Calculated properties

hexagonal InC (P63/mmc, #194) by r²SCAN (remark: without LO-TO splitting) -> highest Γ-point phonon frequency 477 cm^-1
Pb2Pd (I4/mmm) by vdW-DF-C09 (remark: doubtful: differences from other cells or methods may come from unequal k-meshes, smearings or other settings; without LO-TO splitting) -> highest Γ-point phonon frequency 109 cm^-1
NiAs-type niobium(II) sulfide, biaxially strained by +3% in the (0001) plane, cell otherwise fixed by CHGNet 0.3.0 (machine-learned potential) (remark: without LO-TO splitting) -> highest Γ-point phonon frequency 239 cm^-1
Pb4SSe3 (P4/mmm), -1.5% uniaxial strain along [001] by GGA-PBEsol (remark: without LO-TO splitting) -> highest Γ-point phonon frequency 188 cm^-1
orthorhombic ZrW3Si4 (Cmc21, #36) by MACE-MPA-0 (machine-learned potential) (remark: without LO-TO splitting) -> highest Γ-point phonon frequency 422 cm^-1
orthorhombic ordered Ta0.5Nb0.5As (Imm2, #44), biaxial ε_∥ = -0.5%, (001) plane by r²SCAN (remark: without LO-TO splitting) -> highest Γ-point phonon frequency 268 cm^-1
trigonal ordered Cd0.5Hg0.5S (P3m1, #156), biaxial ε_∥ = +1.5%, (0001) plane by GGA-PBEsol (remark: without LO-TO splitting) -> highest Γ-point phonon frequency 284 cm^-1
CsPbCl2Br perovskite (P4/mmm, #123), -3% [100] uniaxial strain by SevenNet-l3i5 (machine-learned potential) (remark: without LO-TO splitting) -> highest Γ-point phonon frequency 144 cm^-1
cubic ordered AlAs0.25Sb0.75 (P-43m, #215) by r²SCAN (remark: without LO-TO splitting) -> highest Γ-point phonon frequency 357 cm^-1
HgSb3 (Pm-3m) by DFT-LDA (remark: without LO-TO splitting) -> highest Γ-point phonon frequency 84 cm^-1
tetragonal HfGeN2 (P4/mmm, #123) by revPBE (remark: without LO-TO splitting) -> highest Γ-point phonon frequency 397 cm^-1
orthorhombic GaAl2B2As5 (Imm2, #44) by GGA-PBEsol (remark: without LO-TO splitting) -> highest Γ-point phonon frequency 604 cm^-1